With RPBE//r2SCAN+rVV10, we obtain for the ligand transfer F* + SnCl4 → Cl* + SnFCl3, which hands Cl to a top Hf atom (originally bonded to 5 F and 3 O) on fluorinated m-HfO2(-111), F areal density 18.3 × 10¹⁴ cm⁻² (periodic surface cell, 1.31 nm² in area) (remark: not checked against measurements; the starting site has a lower form; the surface is metastable, as it has a lower form) an energy of the most strongly bound state found (relative to the separated reactants) of 1.14 eV and a reaction energy (from the most strongly bound state found to the separated products) of -0.28 eV.
Calculations on the ligand transfer F* + SiHCl(CH3)2 → Cl* + SiHF(CH3)2, which hands Cl to a top Ga atom (originally bonded to 3 N and 3 F) on GaN(0001), with three F for every four top Ga atoms (1.40 nm² cell) with HSE06-D3(BJ)//r2SCAN+rVV10 (remark: not checked against measurements; the polar slab has an unscreened field) yield an energy of the most strongly bound state found (relative to the separated reactants) of -2.34 eV.
Calculations on the ligand transfer Cl* + Sn(acac)2 → acac* + SnCl(acac), which hands acac to a top Mg atom (originally bonded to 5 Cl) on MgCl2(10-14) slab (periodic surface cell, 1.56 nm² in area) with ωB97M-V//r2SCAN+rVV10 (remark: not checked against measurements) yield an energy of the most strongly bound state found (relative to the separated reactants) of -1.96 eV and a reaction energy (from the most strongly bound state found to the separated products) of 1.32 eV.
Calculations on the ligand transfer F* + Zn(CH3)2 → CH3* + ZnF(CH3), which hands CH3 to a top Al atom (originally bonded to 2 O and 2 F) on fluorinated alpha-Al2O3(0001), 10.2 F/nm² (periodic surface cell, 1.37 nm² in area) with r2SCAN+rVV10 (remark: not checked against measurements; the starting site has a lower form) yield an energy of the most strongly bound state found (relative to the separated reactants) of -1.33 eV and a reaction energy (from the most strongly bound state found to the separated products) of 1.89 eV.